DFT results

Within r2SCAN ΔSCF on r2SCAN+rVV10 geometries, an F atom (bonded to Si, and to Hf of the surface; F-Si 1.69 Å, F-surface Hf 2.34 Å; one of 2 alike) of intact adsorbed SiF4 on bare monoclinic HfO2(001) (coverage 0.95 per nm²) (remark: its lab check passed, but had no case like this; the surface is metastable, as it has a lower form; at best metastable, as a reacted form is lower; a bond of the surface opens) is found to have an E_B(F 1s) (adsorbate-free surface E_vac = 0, calibrated to one experimental line) of 692.06 eV.